1. NaInS2 (R-3m, #166): a fit to the RPA's screening (on r2SCAN's bands) inverse screening length μ 1.25 Å⁻¹